First-principles data

LuSi2TaO8 (space group I-4), neutral oxygen vacancy defect (site 1 of 2), 24-atom cell, chemical potentials of the pure elements by WC (remark: doubtful: it includes the strain energy of another functional's geometry) → E_f 5.56 eV